Q: What does r²SCAN give for DyFe2Si2 [I4/mmm]?
A: The enthalpy of formation is -0.59 eV per atom.

Q: What does r²SCAN give for SrIrAs [I4_1md]?
A: The enthalpy of formation is -0.82 eV per atom.

Q: What does r²SCAN give for Ca4Ga3 [R-3m]?
A: The enthalpy of formation is -0.40 eV per atom.

Q: What does r²SCAN give for Sc2CoCu [P4/mmm]?
A: The enthalpy of formation is -0.29 eV per atom.

Task: estimate the r²SCAN result for MgNbRuRh [F-43m].
Answer: enthalpy of formation -0.49 eV per atom

Task: estimate the r2SCAN+rVV10 result for C8H18Cl2N2O2Zn [P-1].
Answer: enthalpy of formation -0.37 eV per atom

Q: What does r2SCAN+rVV10 give for Tl2HgUS4 [P2/m]?
A: The enthalpy of formation is -0.74 eV per atom.

Task: estimate the r²SCAN result for Nb6Cu7 [R-3m].
Answer: enthalpy of formation 0.02 eV per atom

Q: What does r²SCAN give for Mg14ZnAlO16 [Pmmm]?
A: The enthalpy of formation is -2.81 eV per atom.

Q: What does r²SCAN give for HgGaPaO5 [C2/c]?
A: The enthalpy of formation is -2.35 eV per atom.

Q: What does r²SCAN give for Ag8InAl2 [P-1]?
A: The enthalpy of formation is -0.01 eV per atom.

Q: What does r²SCAN give for Co6CuGa5 [Immm]?
A: The enthalpy of formation is -0.12 eV per atom.

Q: What does r²SCAN give for LaPtZn [P-6m2]?
A: The enthalpy of formation is -0.94 eV per atom.

Task: estimate the r²SCAN result for YIr2AlB [Cmcm].
Answer: enthalpy of formation -0.88 eV per atom

Q: What does r2SCAN+U give for CsRbPuO3 [C2/c]?
A: The enthalpy of formation is -2.41 eV per atom.

Task: estimate the r²SCAN result for CuSbOS [P4/nmm].
Answer: enthalpy of formation -0.65 eV per atom

Task: estimate the r²SCAN result for Zr2PdPt9 [P4/mmm].
Answer: enthalpy of formation -0.76 eV per atom

Q: What does r²SCAN give for Ba3CaSn3 [Cmcm]?
A: The enthalpy of formation is -0.77 eV per atom.

Task: estimate the r²SCAN result for Sr2RhPt3Ge4 [P-4m2].
Answer: enthalpy of formation -0.84 eV per atom

Task: estimate the r²SCAN result for Ba2CaB18 [P4/mmm].
Answer: enthalpy of formation -0.49 eV per atom

Task: estimate the r²SCAN result for Ba2AgGa [P2_1/m].
Answer: enthalpy of formation -0.34 eV per atom

Task: estimate the r²SCAN result for ScCr2S4 [Imma].
Answer: enthalpy of formation -1.36 eV per atom

Task: estimate the r²SCAN result for Ti2Zn [Cmcm].
Answer: enthalpy of formation -0.15 eV per atom

Q: What does r2SCAN+rVV10 give for C28H8F10S4 [P-1]?
A: The enthalpy of formation is -0.31 eV per atom.

Q: What does r²SCAN give for WMo3B4 [Amm2]?
A: The enthalpy of formation is -0.48 eV per atom.

Task: estimate the r2SCAN+rVV10 result for CuMnTe4 [P2/m].
Answer: enthalpy of formation -0.19 eV per atom

Task: estimate the r2SCAN+rVV10 result for KNaAuSb [Amm2].
Answer: enthalpy of formation -0.51 eV per atom

Q: What does r²SCAN give for Mg2Ni6N [Fm-3m]?
A: The enthalpy of formation is -0.17 eV per atom.

Q: What does r2SCAN+rVV10 give for NpSe4Cl6 [P-1]?
A: The enthalpy of formation is -1.13 eV per atom.

Q: What does r2SCAN+rVV10 give for Sn3S [Pmm2]?
A: The enthalpy of formation is -0.15 eV per atom.

Q: What does r²SCAN give for Nb9Co4Ge [I4/mcm]?
A: The enthalpy of formation is -0.15 eV per atom.

Task: estimate the r²SCAN result for Ca2Zn6Ga [P-3m1].
Answer: enthalpy of formation -0.28 eV per atom